First-principles data

## B2CSe (I-42d)
mBEEF results
formation energy from the elements: 0.04 eV/atom

## V$_5$MnNi$_4$ (P4/mmm, No. 123)
DFT (r2SCAN) results
remark: doubtful
formation energy from the elements: -0.13 eV/atom

## BaScIrO$_6$ (P312, No. 149)
revTPSS results
remark: doubtful: it includes the strain energy of another functional's geometry
formation energy from the elements: -1.85 eV/atom

## TaW7 (P4/mmm)
DFT (LDA) results
remark: doubtful: it includes the strain energy of another functional's geometry
formation energy from the elements: -0.04 eV/atom

## In$_8$C$_4$S$_2$TeSe (Imm2, No. 44)
DFT (PBEsol) results
formation energy from the elements: 0.47 eV/atom

## FePbGe (Ima2)
DFT (r2SCAN) results
remark: doubtful: it includes the strain energy of another functional's geometry
formation energy from the elements: 0.35 eV/atom

## Sc$_6$Zn$_6$SnSi$_2$ (C2/m, No. 12)
DFT (PBEsol) results
formation energy from the elements: -0.47 eV/atom

## indium selenobromide (InSeBr) (P2$_1$/m, No. 11)
r²SCAN+D3(BJ) results
formation energy from the elements: -0.92 eV/atom

## SrRhCuGe2 (I-4m2)
MACE-MPA-0 (machine-learned potential) results
formation energy from the elements: -0.51 eV/atom

## Pb3Zn2Se2Te3 (Imm2)
AM05 results
remark: doubtful: it includes the strain energy of another functional's geometry
formation energy from the elements: -0.25 eV/atom

## FeBiO$_4$ (I4$_1$/a, No. 88)
DFT (LDA) results
remark: doubtful: it includes the strain energy of another functional's geometry
formation energy from the elements: -1.19 eV/atom

## ZrPt$_6$Cu (P4/mmm, No. 123)
DFT (PBEsol) results
formation energy from the elements: -0.60 eV/atom